{"compound": "silicon carbodiimide nitride", "space_group": "Aea2", "system": "molybdenum incorporated on the silicon sublattice (Mo_Si)", "method": "r2SCAN meta-GGA", "Mo–N nearest-neighbour bond length for charge -1 [Å]": 2.04, "magnitude of the Mo displacement from its lattice site for defect charge -1 [Å]": 0.43, "Mo–N nearest-neighbour bond length for charge -3 [Å]": 1.74, "magnitude of the Mo displacement from its lattice site for defect charge -3 [Å]": 1.03}